First-principles data

bare monoclinic HfO2(-111), F atom (bonded to 3 Hf of the surface) of reacted ClF3 (split into ClF (on O) and 2 × F (on Hf)), coverage 0.76 per nm² by PBEsol ΔSCF on r2SCAN+rVV10 geometries (remark: its lab check passed, but had no case like this; other products may be lower) → core-level F 1s binding energy (from the vacuum level of the adsorbate-free surface, calibrated to one measured line) 690.70 eV
bare Mo(110), F atom (in F5W; bonded to W, and to Mo of the surface; one of 4 alike) of the adsorbed product of the step WF6 → WF5* + F*, coverage 0.89 per nm² by r2SCAN ΔSCF on r2SCAN+rVV10 geometries (remark: its lab check passed, but had no case like this; the product may have lower forms) → core-level F 1s binding energy (from the Fermi level, calibrated to one measured line) 684.67 eV
amorphous Al2O3 surface at a coverage of 7.2 F atoms per nm², surface F atom (bonded to 2 Al; 1.3 Å below the surface's top heavy atom; one of 2 alike) by r2SCAN ΔSCF on r2SCAN+rVV10 geometries (remark: its lab check passed, but had no case like this; one small patch, and a learned potential made the glass; the surface is metastable, as it has a lower form) → core-level F 1s binding energy (from the vacuum level, calibrated to one measured line) 693.33 eV
clean (110) surface of RuAl, F atom (bonded to C; one of 6 alike) of intact adsorbed hexafluoroacetylacetone (enol), coverage 1.00 per nm² by RPBE ΔSCF on r2SCAN+rVV10 geometries (remark: its lab check passed, but had no case like this) → core-level F 1s binding energy (from the Fermi level, calibrated to one measured line) 687.38 eV
SiO2/Si(001) (model 2), added F atom (bonded to 1 Si at 1.61 Å; 0.2 Å into the amorphous SiO2 from the interface) at a regular Si-Si bond with added 2 F (charge 0; 1.1 Å into the Si from the interface) in a stack by PBEsol ΔSCF on HSE06 geometries (remark: atoms' shifts narrowly missed their lab check; one small model of the interface) → core-level F 1s binding energy (from the valence band maximum of Si, calibrated to one measured line) 685.83 eV
Si(100)-(2×1), with one OH and one H on each dimer, and every OH on the same side of the row, F atom (bonded to Si of the surface; one of 2 alike) of reacted F2 (split into 2 × F (on Si)), coverage 0.85 per nm² by HSE06 ΔSCF on r2SCAN+rVV10 geometries (remark: other products may be lower) → core-level F 1s binding energy (from the vacuum level of the adsorbate-free surface, calibrated to one measured line) 689.99 eV
bare Ru(0001) surface, F atom (in F3S; bonded to S; one of 3 alike) of reacted SF6 (split into F3S (on Ru) and 3 × F (on Ru)), coverage 0.99 per nm² by RPBE ΔSCF on r2SCAN+rVV10 geometries (remark: its lab check passed, but had no case like this; other products may be lower) → core-level F 1s binding energy (from the Fermi level, calibrated to one measured line) 685.99 eV
clean (110) surface of NiAl, F atom (bonded to 2 Al of the surface) of reacted CF2 (split into CF (on Al and Ni) and F (on Al)), coverage 1.08 per nm² by RPBE ΔSCF on r2SCAN+rVV10 geometries (remark: its lab check passed, but had no case like this; other products may be lower) → core-level F 1s binding energy (from the Fermi level, calibrated to one measured line) 684.77 eV
amorphous InGaZnO4 surface at a coverage of 6.9 OH per nm², F atom (bonded to Mo; accepting an H bond from O; one of 4 alike) of intact adsorbed MoF6, coverage 0.86 per nm² by r2SCAN ΔSCF on r2SCAN+rVV10 geometries (remark: its lab check passed, but had no case like this; one small patch, and a learned potential made the glass; the surface is metastable, as it has a lower form; at best metastable, as a reacted form is lower; a bond of the surface opens) → core-level F 1s binding energy (from the vacuum level of the adsorbate-free surface, calibrated to one measured line) 689.51 eV
gaseous fluoromethane (CH3F), F atom (bonded to C), isolated molecule by HSE06 ΔSCF on r2SCAN+rVV10 geometries → core-level F 1s binding energy (from the vacuum level, calibrated to one measured line) 692.82 eV, core-level F 1s binding-energy shift (relative to F bonded to H in gaseous HF) -1.49 eV
Si0.5Ge0.5(100)-(2×1):H with one H per dimer atom, F atom (bonded to Si of the surface; F-surface Si 1.65 Å) of reacted ClF3 (split into Cl (on Si) and 3 × F (on Si)), coverage 0.82 per nm² by HSE06 ΔSCF on r2SCAN+rVV10 geometries (remark: one random arrangement of the alloy; other products may be lower) → core-level F 1s binding energy (from the vacuum level of the adsorbate-free surface, calibrated to one measured line) 690.18 eV
hydroxylated anatase TiO2(001), with 4.7 terminal OH per nm², F atom (in F5Mo; bonded to Mo, and to Ti of the surface; F-Mo 2.21 Å, F-surface Ti 1.92 Å) of reacted MoF6 (split into F5MoO (with O from the slab, on Ti) and F (on Ti)), coverage 0.78 per nm² by r2SCAN ΔSCF on r2SCAN+rVV10 geometries (remark: its lab check passed, but had no case like this; the real surface's full reconstruction is left out; other products may be lower) → core-level F 1s binding energy (from the vacuum level of the adsorbate-free surface, calibrated to one measured line) 690.80 eV
Si3N4(0001) (β phase, NH2: 6.0 nm⁻², NH: 6.0 nm⁻²), F atom (bonded to C; 1.7 Å above the adsorbate-free surface's top heavy atom; one of 3 alike) of intact adsorbed hexafluoroacetylacetone (enol), coverage 0.67 per nm² by PBEsol ΔSCF on r2SCAN+rVV10 geometries (remark: its lab check passed, but had no case like this; at best metastable, as a reacted form is lower) → core-level F 1s binding energy (from the vacuum level of the adsorbate-free surface, calibrated to one measured line) 691.74 eV
gaseous niobium pentafluoride (NbF5), F atom (bonded to Nb; F-Nb 1.87 Å; one of 2 alike), isolated molecule by r2SCAN ΔSCF on r2SCAN+rVV10 geometries (remark: its lab check passed, but lacked some of these elements) → core-level F 1s binding energy (from the vacuum level, calibrated to one measured line) 692.44 eV, core-level F 1s binding-energy shift (relative to F bonded to H in gaseous HF) -1.87 eV, initial-state part of the F 1s shift (relative to F bonded to H in gaseous HF) 0.52 eV, final-state (screening) part of the F 1s shift (relative to F bonded to H in gaseous HF) -2.39 eV
α-cristobalite SiO2(101) slab with single (Q3) silanols at a coverage of 4.9 nm⁻², F atom (in F5W; bonded to W; accepting an H bond from O; one of 5 alike) of the adsorbed product of the step O-H* + WF6 → O-WF5* + HF, coverage 0.61 per nm² by PBEsol ΔSCF on r2SCAN+rVV10 geometries (remark: its lab check passed, but had no case like this; the product may have lower forms; less sure, as electrons probably drifted into a level that the hole pulls down) → core-level F 1s binding energy (from the vacuum level of the adsorbate-free surface, calibrated to one measured line) 692.07 eV
bare TiN(100), F atom (bonded to Mo; 3.9 Å above the adsorbate-free surface's top heavy atom) of intact adsorbed MoF6, coverage 0.86 per nm² by PBEsol ΔSCF on r2SCAN+rVV10 geometries (remark: its lab check passed, but had no case like this) → core-level F 1s binding energy (from the Fermi level, calibrated to one measured line) 682.97 eV
bare Cu(111) surface, F atom (bonded to Ge) of intact adsorbed GeF4, coverage 1.14 per nm² by RPBE ΔSCF on r2SCAN+rVV10 geometries (remark: its lab check passed, but had no case like this; at best metastable, as a reacted form is lower) → core-level F 1s binding energy (from the Fermi level, calibrated to one measured line) 683.99 eV
bare m-ZrO2(-111) surface, F atom (in F3Si; bonded to Si, and to Zr of the surface) of reacted SiF4 (split into F3Si (on O and Zr) and F (on Zr)), coverage 0.75 per nm² by PBEsol ΔSCF on r2SCAN+rVV10 geometries (remark: its lab check passed, but had no case like this; other products may be lower) → core-level F 1s binding energy (from the vacuum level of the adsorbate-free surface, calibrated to one measured line) 692.73 eV
clean NiSi(010) (Pnma setting, b the shortest axis), F atom (in F5W; bonded to W, and to Si of the surface) of reacted WF6 (split into F5W (on Si) and F (on Si)), coverage 0.89 per nm² by RPBE ΔSCF on r2SCAN+rVV10 geometries (remark: its lab check passed, but had no case like this; the thin slab distorts; the surface is metastable, as it has a lower form; other products may be lower) → core-level F 1s binding energy (from the Fermi level, calibrated to one measured line) 685.98 eV
uncovered, distorted (100) face of TaN in its cubic phase, F atom (in F6Mo; bonded to Mo; one of 2 alike) of reacted MoF6 (split into F5Mo (on N and Ta) and F (on Ta)), coverage 0.65 per nm² by r2SCAN ΔSCF on r2SCAN+rVV10 geometries (remark: its lab check passed, but had no case like this; the thin slab distorts; the surface is metastable, as it has a lower form; the slab is probably too thin, so it may be 0.4 eV off; other products may be lower) → core-level F 1s binding energy (from the Fermi level, calibrated to one measured line) 683.43 eV
p(2×2)-O/Ir(111) (0.25 ML, fcc hollow), F atom (bonded to C; one of 6 alike) of intact adsorbed hexafluoroacetylacetone (enol), coverage 0.98 per nm² by PBEsol ΔSCF on r2SCAN+rVV10 geometries (remark: its lab check passed, but had no case like this; a bond of the surface opens) → core-level F 1s binding energy (from the Fermi level, calibrated to one measured line) 686.80 eV